{"compound": "restructured variant of non-crystalline Si3N4 carrying both NH and F", "system": "one impact of a neutral 25 eV He atom, incident along the surface normal, aim point 0.1 Å from the topmost Si, trajectory 0.69 Å from F (0.6 Å above the top) and 0.10 Å from Si (0.8 Å below the top), T = 0 K, depth measured down from the topmost host atom (negative above)", "method": "r²SCAN molecular dynamics", "remark": "one trajectory, not a mean; a learned potential made the glass", "nearest-neighbor distance d_NN of the projectile at 0.4 fs [Å]": 2.82, "nearest-neighbor distance d_NN of the projectile at 2.2 fs [Å]": 2.20, "nearest-neighbor distance d_NN of the projectile at 4.1 fs [Å]": 1.60, "nearest-neighbor distance d_NN of the projectile at 6.1 fs [Å]": 1.09, "nearest-neighbor distance d_NN of the projectile at 7.1 fs [Å]": 1.00, "nearest-neighbor distance d_NN of the projectile at 8.7 fs [Å]": 1.19}
{"compound": "p(2×2) asymmetric-dimer model of clean Si(100)", "system": "one impact of a neutral 25 eV C atom, launched straight down at a 0 K slab, toward a spot 0.1 Å from the highest Si atom, on a line 0.10 Å from a top Si and 1.82 Å from another Si 1.4 Å below the top, depths counted down from the highest host atom, negative values lying above it", "method": "r²SCAN molecular dynamics", "remark": "one trajectory, not a mean", "nearest-neighbor distance d_NN of the projectile at 0.4 fs [Å]": 3.52, "nearest-neighbor distance d_NN of the projectile at 3.6 fs [Å]": 2.89, "nearest-neighbor distance d_NN of the projectile at 6.6 fs [Å]": 2.25, "nearest-neighbor distance d_NN of the projectile at 9.6 fs [Å]": 1.62, "nearest-neighbor distance d_NN of the projectile at 13.2 fs [Å]": 1.09, "nearest-neighbor distance d_NN of the projectile at 15.1 fs [Å]": 1.24}
{"compound": "hydroxylated monoclinic HfO2(-111), with 2.3 terminal OH, 2.3 bridging OH and 2.3 H2O per nm²", "system": "one impact of a neutral 50 eV Ar atom, incident along the normal, aimed at a point 0.1 Å from the highest Hf atom, on a line that passes 1.78 Å from O 1.0 Å below the top and 0.10 Å from Hf 2.1 Å below the top, slab at 0 K, depths below the host's highest atom, negative above it", "method": "r²SCAN molecular dynamics", "remark": "the pseudopotentials make the closest collision's repulsion too high; one trajectory, not a mean", "nearest-neighbor distance d_NN of the projectile at 26.8 fs [Å]": 1.67, "nearest-neighbor distance d_NN of the projectile at 34.1 fs [Å]": 2.63, "nearest-neighbor distance d_NN of the projectile at 40.6 fs [Å]": 3.09, "nearest-neighbor distance d_NN of the projectile at 47 fs [Å]": 3.18, "nearest-neighbor distance d_NN of the projectile at 53.4 fs [Å]": 3.38}
{"compound": "rearranged form of amorphous SiO2 with F", "system": "one impact of a neutral 25 eV Xe atom, incident along the normal, on a line that passes 0.56 Å from F 1.4 Å below the top and 0.92 Å from Si 2.3 Å below the top, slab at 0 K, depths below the host's highest atom, negative above it", "method": "r²SCAN molecular dynamics", "remark": "one trajectory, not a mean; a learned potential made the glass", "nearest-neighbor distance d_NN of the projectile at 1.3 fs [Å]": 3.60, "nearest-neighbor distance d_NN of the projectile at 11.6 fs [Å]": 2.98, "nearest-neighbor distance d_NN of the projectile at 22.4 fs [Å]": 2.39, "nearest-neighbor distance d_NN of the projectile at 33.9 fs [Å]": 2.05, "nearest-neighbor distance d_NN of the projectile at 47.1 fs [Å]": 2.29, "nearest-neighbor distance d_NN of the projectile at 63.3 fs [Å]": 2.14}
{"compound": "pristine amorphous Al2O3 surface", "system": "one impact of a neutral 25 eV Ar atom, 0° incidence, aimed 0.1 Å from the midpoint of the widest opening between the uppermost atoms, line of flight 0.60 Å from an O atom lying 1.6 Å beneath the top and 1.78 Å from an Al atom lying 1.7 Å beneath the top, T_slab = 0 K, depths below the topmost host atom (negative above)", "method": "r²SCAN molecular dynamics", "remark": "one trajectory, not a mean; a learned potential made the glass", "nearest-neighbor distance d_NN of the projectile at 1.2 fs [Å]": 3.35, "nearest-neighbor distance d_NN of the projectile at 7.1 fs [Å]": 2.71, "nearest-neighbor distance d_NN of the projectile at 13.1 fs [Å]": 2.11, "nearest-neighbor distance d_NN of the projectile at 19.6 fs [Å]": 1.70, "nearest-neighbor distance d_NN of the projectile at 21.2 fs [Å]": 1.69, "nearest-neighbor distance d_NN of the projectile at 29.7 fs [Å]": 2.11}